Calculated properties

HSE predicts that CaGaGeH in P3m1 has a calculated least direct gap of 1.81 eV.

HSE gives MoTeO6 in R-3 a calculated least direct gap of 3.46 eV.